Calculated properties

calcium-doped wurtzite ZnO (50% of cation sites), fully relaxed, single Zn24Ca24O48 SQS | r2SCAN (remark: the same calculation in r2SCAN+rVV10 missed its lab check) | optical dielectric constant normal to the c-axis: 3.60 | ε∞ (E ∥ c): 3.60